[harmonic transition-state theory on optB88-vdW//rev-vdW-DF2] the reaction SiHBr2* → SiHBr* + Br* on Si-terminated HfSi(210) (axes b < c < a) (remark: the same calculation in rev-vdW-DF2 missed its lab check on barriers): 200 °C forward rate constant, log10(k/s⁻¹) = 12.1, 300 °C forward rate constant, log10(k/s⁻¹) = 12.2, 400 °C forward rate constant, log10(k/s⁻¹) = 12.3, log₁₀(k_−1/s⁻¹), reverse step, per site with θ = 1 for each reacting adsorbate, T = 300 °C = 9.7
[DFT-r2SCAN] interface-adjacent O vacancy for o-HfO₂(100) on a-SiO₂, 1.8 Å into the orthorhombic HfO2 from interface 2, at a site bonded to 3 Hf (remark: one site in one model; a metastable level in HSE06; not converged with the cell's size; the same calculation in HSE06 missed its lab check): ε(0/-1) above the valence band of orthorhombic-phase HfO₂ = 4.33 eV, ε(-1/-2) above the valence band of orthorhombic-phase HfO₂ = 4.20 eV
[DD-PBE0 on HSE06 geometries] beta-Ga2O3 [C2/m], Li on Ga's site next to Ti on Ga's site, charge 0, spin 1/2, on the Ga site with 4 O at a mean 1.84 Å and the Ga site with 6 O at a mean 2.00 Å, about C1 symmetry, nucleus: Ga with 4 O at 1.83 to 1.86 Å, 3.31 Å from the atom with the most spin (remark: the sign means little, as η is near 1): ⁶⁹Ga quadrupolar coupling constant CQ = 16.2 MHz
[DFT-HSE06] near-interface N_O plus F in an a-SiO₂/a-InGaZnO₄ stack, 1.3 Å into the amorphous InGaZnO4 from interface 1 (remark: one site in one model; a metastable level; the glass itself may hold the carrier; includes a wider rearrangement of the stack; its depth differs with its charge; this method missed its lab check): thermodynamic charge-state transition energy (0/-1) measured from the valence band top of amorphous InGaZnO₄ = 2.12 eV
[r2SCAN+rVV10] polar orthorhombic (Pca21) HfO₂ with Y on 12.5% of the cation sites and compensating vacancies on 3.12% of the O sites, with the dopants filling adjacent cation planes in turn, normal to the polar phase's b axis, stress-free, Hf28Y4O62 cell, lowest unconstrained path found for polarization reversal in 32 formula units: volume per cation at the transition state = 33.92 Å^3, calculated bandgap energy (at the transition state) = 4.4 eV
[DFT-r2SCAN] B at the Cu(111)/α-Al₂O₃(0001) coincidence interface with Al-terminated α-Al₂O₃, substituting on the most compressed Cu site, one solute atom per 0.72 nm², matched at 13:4 surface cells, rotated by 13.9°, Al2O3 strained by -4.2% and -4.2% (remark: not checked against measurements; an idealized interface, with no sites tried inside the Al2O3; the cell's two interfaces act on each other across the thin layer; an atom of the other material was displaced; the solute relaxes over 1 Å off that site): solute segregation energy, referenced to an interstitial site in bulk Cu (negative values favour segregation) = -4.97 eV
[ωB97M-V//ωB97X-D3(BJ)] protonolysis reaction ZrCl₄ + CH₃C(O)OH → Zr(CH₃C(O)O)Cl₃ + HCl in the gas phase: ratio of the Eckart tunneling-corrected to the uncorrected rate constant for the highest TS at 100 °C = 1, ratio of the Eckart tunneling-corrected to the uncorrected rate constant for the highest TS at 200 °C = 1, ratio of the Eckart tunneling-corrected to the uncorrected rate constant for the highest TS at 300 °C = 1, ratio of the Eckart tunneling-corrected to the uncorrected rate constant for the highest TS at 400 °C = 1
[r2SCAN+rVV10] crystalline AlF₃ [R-3c], etch reaction AlF3(s) + 3 CH3COOH(g) → Al(CH3COO)3(g) + 3 HF(g): net reaction energy per atom removed = 2.99 eV